When CHC overlayer on Mo(111) (1.2 nm² cell) is calculated with RPBE//rev-vdW-DF2 (remark: the surface itself rearranges), the E_f per adsorbate at 13.3 nm⁻² (average, referenced to CH4(g) and H2(g)) is 3.62 eV.